Simulation summary

## Ga-Zn-O in the amorphous phase (Ga:Zn at. ratio 1:1), Zn atom (bonded to 4 O; 3.99 Å from the defect) at an O vacancy (charge 0; the missing O was bonded to 2 Ga and 1 Zn; nearest metals Ga at 1.5 Å, Ga at 1.7 Å, Zn at 2.5 Å, Ga at 3.5 Å and Ga at 3.8 Å)
r2SCAN meta-GGA results
remark: such values missed their lab check; a learned potential made the glass
⁶⁷Zn NQCC (C_Q): 17.3 MHz
electric field gradient asymmetry parameter: 0.20

## Si0.5Ge0.5(100) slab with one Si-bound OH and one Ge-bound H per dimer, alternating between the two sides of the row, Cl atom (in Cl5Si2; bonded to Si; one of 5 alike) of the adsorbed product of the step O-H* + Si2Cl6 → O-Si(SiCl3)Cl2* + HCl (SiCl3 = trichlorosilyl), surface coverage 0.82 nm⁻²
PBEsol ΔSCF on r²SCAN+rVV10 geometries results
remark: its lab check passed, but had no case like this; one random arrangement of the alloy; the product may have lower forms
Cl 2p3/2 BE (vs. E_vac of the adsorbate-free surface, one-point calibration to experiment): 204.80 eV

## H-covered Ge(110) with one adatom bound to each topmost Ge, etch step (*Ge)(*GeH)2Ge• + CHF3(g) → (*Ge)(*GeH)2GeF + CHF2(g) (the dangling bond taking F from CHF3), simulation cell of 1.36 nm²
rev-vdW-DF2//r²SCAN+rVV10 results
remark: r2SCAN+rVV10 missed its lab check on barriers; semilocal DFT tends to lower or remove radicals' barriers
activation energy from the adsorbed state: 1.22 eV
ΔETS vs. isolated reactants: 1.05 eV
reverse barrier from the adsorbed products: 0.52 eV
ΔE_overall (maximum of later-state minus earlier-state energy, incl. desorption): 1.22 eV

## GaAs (gallium(III) arsenide), migration of the Sc_Ga–Vac_Ga pair, path: the lowest for long-range travel, charge -3
HSE06 hybrid DFT results
remark: a rival form or path lies close; the same calculation in r2SCAN missed its lab check
volume of migration, defined as +∂Em/∂p: -0.7 Å³
lowest slope of migration energy vs. tensile biaxial strain in the (001) plane among hop orientations: -40 meV/%
maximum ∂Em/∂ε_biax over orientations, (001) plane, tensile strain positive: 71 meV/%
min. dE_m/dε over orientations (uniaxial stress ∥ [110], tensile ε > 0): -27 meV/%
(∂Em/∂ε)_max over orientations, uniaxial stress along [110], tension positive: 67 meV/%

## CoSi2 (Fm-3m), fluorite-type structure, in tension along [211], other stresses relaxed
DFT (PBEsol) results
remark: past the first instability in r2SCAN
true tensile stress at 10% strain: 15.1 GPa
true tensile stress at 12.5% strain: 17.0 GPa
true tensile stress at 15% strain: 21.4 GPa
true tensile stress at 17.5% strain: 25.1 GPa
true tensile stress at 20% strain: 28.0 GPa
true tensile stress at 22.5% strain: 29.8 GPa

## V_As defect in the vicinity of the interface between Al2O3 and the In-terminated (001) surface of InAs, 8.2 Å into the InAs from interface 2, the lower cation-terminated (001) face of InAs against Al2O3, at a site bonded to 4 In
HSE06 hybrid DFT results
remark: one site in one model; one charge is only metastable; this method missed its lab check
Et − Ev (+1/0), InAs: 0.74 eV
conduction band minimum of InAs minus the (+1/0) charge transition level: -0.49 eV
Et − Ev (+1/0), a-Al2O3: 2.54 eV
trap depth below the conduction band of amorphous Al2O3, +1/0 transition: 2.90 eV
Et − Ev (+1/-1), InAs: 0.63 eV
conduction band minimum of InAs minus the (+1/-1) charge transition level: -0.39 eV

## In-Ga-O in the amorphous phase (In:Ga at. ratio 2:1), O atom (bonded to 3 In and 1 Ga at 2.08 to 2.22 Å), defect-free quenched configuration #6
LAK on r²SCAN geometries results
remark: such values missed their lab check; a learned potential made the glass
¹⁷O quadrupole coupling constant (C_Q): 1.06 MHz

## the gas-phase oxidative addition IrCl(CO)3 + SiH2Cl2 → IrH(SiHCl2)Cl(CO)3
PBE0-D3(BJ)//ωB97X-D3(BJ) results
remark: the same calculation in ωB97M-V missed its lab check on activation energies
enthalpic barrier at 298 K from infinitely separated reactants along the singlet reaction path: 8.2 kJ mol⁻¹

## 2H-tungsten disulphide (P63/mmc), Ti substitutional on W, 2H polytype, at the measured lattice, charge 0, atom: W with 6 S at 2.39 to 2.40 Å, 3.2 Å from the defect
HSE06 ΔSCF on r²SCAN geometries results
remark: such values missed their lab check, which had only other elements
W 4f binding energy shift with respect to the pristine bulk: -0.29 eV

## wurtzite GaN (P63mc), F on N's site next to Mn on Ga's site, charge +2, spin 2, about Cs symmetry, nucleus: Ga with 4 N at 1.94 to 1.98 Å, 3.14 Å from the atom with the most spin, mean of 2 alike
DD-PBE0 on HSE06 geometries results
e²qQ/h for ⁶⁹Ga: 10.3 MHz
net unpaired spin inside the atomic Voronoi polyhedron: 0.010 electrons

## amorphous oxide with a metal composition of In:Ga:Zn = 1:4:1, In atom (bonded to 5 O; 3.34 Å from the defect) at an O vacancy holding one H (charge -1; as H on metal; the missing O was bonded to 3 Ga; nearest metals Ga at 1.6 Å, Ga at 1.7 Å, Ga at 2.1 Å, Ga at 3.4 Å and Ga at 3.5 Å)
r2SCAN meta-GGA results
remark: not checked against measurements; a learned potential made the glass; metals trap two of the electrons, and in HSE06 such forms are almost never as stable as charge +1; without the cell's charged background, about 0.2 eV higher per unit of positive charge; with the core hole its sign may differ
initial-state In 1s core-level binding energy shift relative to the In average in the defect-free film: -0.12 eV
In 1s BE shift (initial state only, same atom, defective minus pristine): 0.03 eV

## atomic N adsorbed on fluorinated α-Al2O3(0001), with 5.1 terminal F and 5.1 bridging F per nm², coverage of 0.73 nm⁻²
r²SCAN+rVV10 results
remark: a bond of the surface opens
adsorbate charge state from Bader charge analysis (net charge, electron gain negative): -0.53 e
ΔE_vac on adsorption: 0.03 eV
adsorbate spin magnetic moment from Hirshfeld partitioning (absolute value): 0.79 μ_B